beta-CoGa, +1% strain applied along the [001] axis by HSE06 (remark: without LO-TO splitting) -> top optical phonon 239 cm⁻¹